CaF$_2$, (010)-oriented film, slab thickness of about 7 Å by PBE => E$_{vac}$ − E$_{CBM}$ 1.22 eV
α-CTa$_2$ (space group P$\bar{3}$m1, trigonal), O incorporated on the C sublattice (O$_\text{C}$), sublattice concentration 1/9 by PBEsol => mean density of states in a window of roughly ±0.4 eV centred on E$_F$ 0.326 states/eV per atom